Task: estimate the MACE-MPA-0 (machine-learned potential) result for NbReS4 (space group P-6m2) (remark: doubtful: it includes the strain energy of another functional's geometry).
Answer: ΔH_f -0.65 eV per atom